First-principles data

| Crystal | Symmetry | Case | Functional | Remark | Result |
|---|---|---|---|---|---|
| SrMgZn2 | R-3m, #166 | - | MACE-MPA-0 (machine-learned potential) | - | polycrystalline shear modulus in the Voigt-Reuss-Hill approximation 16.44 GPa; E_VRH 41.98 GPa; C11 62.21 GPa; C12 27.07 GPa; C13 16.60 GPa; C33 44.15 GPa |
| FeIr2Al3 | P4/mmm, #123 | - | HSE06 | - | net magnetization 0.01 μB/atom |
| Ti3Ga | Pmmn | - | SCAN+rVV10 | - | formation enthalpy -0.38 eV atom⁻¹ |
| Sr2CaMg6N6 | P-31m, #162 | - | PET-OMAD-S (machine-learned potential) | - | isotropic average of the lattice thermal conductivity tensor at 300 K 7.708 W/m·K; lattice contribution to the thermal conductivity normal to the c axis at 300 K 8.392 W/m·K; κL along the c axis at 300 K 6.340 W/m·K; average κL at 300 K (isotopically pure) 7.813 W/m·K |
| Li2BeSnTe4 | I-4, #82 | - | r2SCAN+SOC | - | calculated lowest direct band-gap energy E_dir 1.537 eV |
| MgZn2SSe2 | Immm | - | mTASK | - | CBM effective mass 0.29 m0 |
| Mg5Y | Cmmm, #65 | strained +1.2% in shear between [001] and [100] | HSE06 | - | softest optical mode frequency at q = 0 (negative if unstable) 138.4 cm⁻¹ |
| PtIrSi | F-43m, #216 | - | WC | - | average DOS within approximately ±0.2 eV of the Fermi level 0.301 states/eV per atom; average vF 10.35 10⁵ m/s |
| BeHg4Te5 | I-4, #82 | - | r2SCAN | without LO-TO splitting | highest phonon wavenumber at q = 0 (without LO–TO splitting) 403 cm⁻¹ |
| LuZnPO | R-3m, #166 | - | MACE-MPA-0 (machine-learned potential) | - | K0 110 GPa |
| Li6Ag2B | Fm-3m | on the lattice of Pd6Ag2B | HSE06 | - | calculated energy gap 0.00 eV |
| LiLuC2O6 | R-3, #148 | - | HSE06 | - | calculated energy gap 6.57 eV |